- Ti3SiCN (P-3m1): DFT (r2SCAN) interband ε2 (3 eV) 13, interband ε2 (5 eV) 9.4
- Sc5MgSb6 (C2/m): r2SCAN+rVV10 interband ε2 (3 eV) 14, interband ε2 (5 eV) 7.5
- YPt5 (Cmmm): DFT (r2SCAN) interband ε2 (3 eV) 15, interband ε2 (5 eV) 8.7
- AlIrO₄ (Cmmm, no. 65): DFT (r2SCAN) interband ε2 (3 eV) 4.1, interband ε2 (5 eV) 1.8
- B32 NaIn: DFT (r2SCAN) interband ε2 (3 eV) 12, interband ε2 (5 eV) 2.1
- SrNi₂Ga₂ (Fddd, no. 70): DFT (r2SCAN) interband ε2 (3 eV) 6.9, interband ε2 (5 eV) 5.2
- Ti3Au4Al2 (P-3m1): DFT (r2SCAN) interband ε2 (0.5 eV) 43, interband ε2 (0.75 eV) 36, interband ε2 (1 eV) 31, interband ε2 (1.25 eV) 31, interband ε2 (1.5 eV) 28, interband ε2 (2 eV) 20
- Mg3In (P63/mmc): DFT (r2SCAN) interband ε2 (3 eV) 5.4, interband ε2 (5 eV) 0.90
- TaRuOsAl (F-43m, no. 216): DFT (r2SCAN) interband ε2 (0.5 eV) 0.03, interband ε2 (0.75 eV) 0.51, interband ε2 (1 eV) 2.7, interband ε2 (1.25 eV) 4.4, interband ε2 (1.5 eV) 7.2, interband ε2 (2 eV) 16
- Mg8Ag6Zn (R-3): DFT (r2SCAN) interband ε2 (3 eV) 7.6, interband ε2 (5 eV) 2.5
- BaPt3Al5 (Cmcm): DFT (r2SCAN) interband ε2 (0.5 eV) 65, interband ε2 (0.75 eV) 47, interband ε2 (1 eV) 34, interband ε2 (1.25 eV) 25, interband ε2 (1.5 eV) 21, interband ε2 (2 eV) 9.7
- Sr₂InSn (P4/mmm, no. 123): DFT (r2SCAN) interband ε2 (0.5 eV) 78, interband ε2 (0.75 eV) 30, interband ε2 (1 eV) 16, interband ε2 (1.25 eV) 15, interband ε2 (1.5 eV) 16, interband ε2 (2 eV) 7.7
- Sc2ZrCu (P4/mmm): DFT (r2SCAN) interband ε2 (0.5 eV) 57, interband ε2 (0.75 eV) 44, interband ε2 (1 eV) 34, interband ε2 (1.25 eV) 29, interband ε2 (1.5 eV) 24, interband ε2 (2 eV) 16
- TiRhIn (P4/mmm, no. 123): DFT (r2SCAN) interband ε2 (0.5 eV) 47, interband ε2 (0.75 eV) 60, interband ε2 (1 eV) 35, interband ε2 (1.25 eV) 30, interband ε2 (1.5 eV) 21, interband ε2 (2 eV) 20
- NbPd₄Au (C2/m, no. 12): DFT (r2SCAN) interband ε2 (3 eV) 23, interband ε2 (5 eV) 6.1
- Ca₄Zn (I4/mmm, no. 139): DFT (r2SCAN) interband ε2 (0.5 eV) 49, interband ε2 (0.75 eV) 31, interband ε2 (1 eV) 15, interband ε2 (1.25 eV) 13, interband ε2 (1.5 eV) 9.6, interband ε2 (2 eV) 4.0